First-principles data

compound  space group  case  method  remark  result
zinc indium gallium oxide (ZnInGaO4)  R3m  La-on-Zn substitution, ordered approximant, net defect charge +1 e  hybrid DFT (HSE06)  its small supercell probably lowers the symmetry  d(La–O) to the closest O atom 2.20 Å; radial force constant of the shortest La–O pair 9.2 eV/Å²; 2nd shortest La-O interatomic distance around La 2.24 Å; La–O stretching force constant for the 2nd nearest O atom 8.7 eV/Å²; 3rd to 4th shortest La–O interatomic distance 2.26 Å; La–O bond-stretching force constant k (3rd–4th closest O atoms) 8.2 eV/Å²
β-Ga2O3  -  La-on-Ga substitution, neutral defect on the octahedrally coordinated Ga site  DFT-PBEsol  -  d(La–O) to the closest O atom 2.23 Å; radial force constant of the shortest La–O pair 8.7 eV/Å²; lanthanum–oxygen separation for the 2nd to 3rd closest neighbouring oxygen atoms 2.26 Å; radial force constant kr between La and each of the 2nd to 3rd closest neighbouring O atoms 8.1 eV/Å²; 4th shortest La–O interatomic distance 2.41 Å; La–O stretching force constant for the 4th nearest O atom 4.0 eV/Å²
alpha-Al2O3  R-3c  La-on-Al substitution, neutral, La relaxed off-center  DFT (r2SCAN)  -  lanthanum–oxygen separation (3 closest O atoms neighbouring La or its initial position) 2.14 Å; longitudinal force constant between La and each of the 3 nearest O atoms neighboring it or its starting site 15.0 eV/Å²; lanthanum–oxygen separation for the 4th to 6th nearest O atoms in the combined coordination environment of La and its original site 2.48 Å; La–O stretching force constant for the 4th to 6th nearest O among the neighbors of La and of its initial site 2.8 eV/Å²
monoclinic HfO2  P21/c  La-on-Hf substitution, in the q = -1 charge state  DFT (r2SCAN)  -  d(La–O) to the closest O atom 2.23 Å; radial force constant of the shortest La–O pair 8.1 eV/Å²; 2nd shortest La-O interatomic distance around La 2.25 Å; La–O stretching force constant for the 2nd nearest O atom 6.9 eV/Å²; d(La–O) for the 3rd nearest O atom 2.31 Å; La–O bond-stretching force constant k (3rd closest O atom) 6.2 eV/Å²